Simulation summary

| Compound | Space group | Case | Method | Formation energy [eV] |
|---|---|---|---|---|
| Zr<sub>5</sub>Sn<sub>3</sub>S | P6<sub>3</sub>/mcm, No. 193 | Vac<sub>S</sub>[0], pure-element reservoirs, 36-atom supercell | GGA-PBEsol | 2.87 |
| ThTa<sub>2</sub>O<sub>7</sub> | P-1, No. 2 | Vac<sub>O</sub>[0] (site 4 of 7), pure-element reservoirs, 40-atom supercell | r²SCAN | 6.13 |